First-principles data

* cubic Pt in Fm-3m, (100) cleavage, bulk interplanar distance at the cut d = 1.97 Å: DFT (r2SCAN) (remark: a lower, probably false magnetic state was set aside) normal traction T<sub>n</sub> at rigid opening δ = 1.05 Å 22.1 GPa, normal traction T<sub>n</sub> at rigid opening δ = 1.4 Å 14.8 GPa, normal traction T<sub>n</sub> at rigid opening δ = 1.9 Å 7.53 GPa, normal traction T<sub>n</sub> at rigid opening δ = 2.6 Å 2.63 GPa, normal traction T<sub>n</sub> at rigid opening δ = 3.6 Å 0.47 GPa
* cubic Cu in Fm-3m, cleavage along a (111) plane doped with Be at Cu sites, beryllium sheet concentration 4.52/nm², equivalent to 1 in every 4 primitive planar cells, neutral supercell, split at an interlayer distance of 2.06 Å: DFT (r2SCAN) normal traction T<sub>n</sub> at rigid opening δ = 2.2 Å 4.18 GPa
* rhombohedral Al<sub>2</sub>O<sub>3</sub> in R-3c, (10-11) cleavage, corundum lattice, split between atomic layers spaced by 0.44 Å, exposing oxygen on each side: DFT (r2SCAN) normal traction T<sub>n</sub> at rigid opening δ = 0.15 Å 32.0 GPa, normal traction T<sub>n</sub> at rigid opening δ = 0.3 Å 47.8 GPa, normal traction T<sub>n</sub> at rigid opening δ = 0.45 Å 53.5 GPa, normal traction T<sub>n</sub> at rigid opening δ = 0.51 Å 53.9 GPa, normal traction T<sub>n</sub> at rigid opening δ = 0.6 Å 53.2 GPa, normal traction T<sub>n</sub> at rigid opening δ = 0.8 Å 47.9 GPa
* hexagonal Co in P6<sub>3</sub>/mmc, cleavage along a (0001) plane doped with As at Co sites, arsenic sheet concentration 4.78/nm², equivalent to 1 in every 4 primitive planar cells, neutral supercell, split at an interlayer distance of 1.98 Å: DFT (PBEsol) normal traction T<sub>n</sub> at rigid opening δ = 0.25 Å 24.8 GPa, normal traction T<sub>n</sub> at rigid opening δ = 0.45 Å 29.8 GPa, normal traction T<sub>n</sub> at rigid opening δ = 0.51 Å 30.2 GPa, normal traction T<sub>n</sub> at rigid opening δ = 0.65 Å 29.1 GPa, normal traction T<sub>n</sub> at rigid opening δ = 0.9 Å 24.2 GPa, normal traction T<sub>n</sub> at rigid opening δ = 1.4 Å 14.1 GPa
* tetragonal MgF<sub>2</sub> in P4<sub>2</sub>/mnm, (110) cleavage, structure type: rutile, bulk interlayer distance at the cut: 0.69 Å, termination: F on each side: DFT (r2SCAN) normal traction T<sub>n</sub> at rigid opening δ = 0.15 Å 10.7 GPa, normal traction T<sub>n</sub> at rigid opening δ = 0.3 Å 14.4 GPa, normal traction T<sub>n</sub> at rigid opening δ = 0.4 Å 14.9 GPa, normal traction T<sub>n</sub> at rigid opening δ = 0.45 Å 14.8 GPa, normal traction T<sub>n</sub> at rigid opening δ = 0.6 Å 13.9 GPa, normal traction T<sub>n</sub> at rigid opening δ = 0.8 Å 11.7 GPa
* tetragonal In in I4/mmm, (001) cleavage, body-centred tetragonal structure, cut between atomic planes 2.52 Å apart: DFT (r2SCAN) (remark: in r2SCAN the structure is unstable, or nearly so, even before it's strained) normal traction T<sub>n</sub> at rigid opening δ = 1.05 Å 3.38 GPa, normal traction T<sub>n</sub> at rigid opening δ = 1.4 Å 2.81 GPa, normal traction T<sub>n</sub> at rigid opening δ = 1.9 Å 1.88 GPa, normal traction T<sub>n</sub> at rigid opening δ = 2.6 Å 0.92 GPa, normal traction T<sub>n</sub> at rigid opening δ = 3.6 Å 0.29 GPa
* hexagonal WSe<sub>2</sub> in P6<sub>3</sub>/mmc, (0001) cleavage, 2H phase, cleaved between atomic planes 3.25 Å apart, both surfaces Se-terminated: r²SCAN+rVV10 normal traction T<sub>n</sub> at rigid opening δ = 1.05 Å 1.54 GPa, normal traction T<sub>n</sub> at rigid opening δ = 1.4 Å 1.25 GPa, normal traction T<sub>n</sub> at rigid opening δ = 1.9 Å 0.86 GPa, normal traction T<sub>n</sub> at rigid opening δ = 2.6 Å 0.50 GPa, normal traction T<sub>n</sub> at rigid opening δ = 3.6 Å 0.26 GPa
* C in Fd-3m, cleavage on the (110) plane, cut between atomic planes 1.26 Å apart: DFT (r2SCAN) normal traction T<sub>n</sub> at rigid opening δ = 1.05 Å 82.3 GPa, normal traction T<sub>n</sub> at rigid opening δ = 1.4 Å 30.1 GPa, normal traction T<sub>n</sub> at rigid opening δ = 1.9 Å 7.64 GPa, normal traction T<sub>n</sub> at rigid opening δ = 2.6 Å 1.82 GPa, normal traction T<sub>n</sub> at rigid opening δ = 3.6 Å 0.35 GPa